Task: estimate the r2SCAN meta-GGA result for an O atom (bonded to 2 In, 1 Ga and 1 Zn at 2.04 to 2.19 Å) in a-InGaZnO4 cooled at a rate of 3 × 10¹² K/s (pristine, quenched model 5) (remark: such values missed their lab check; a learned potential made the glass; the sign means little, as η is near 1).
Answer: C_Q(¹⁷O) -2.66 MHz and quadrupole asymmetry parameter η 0.98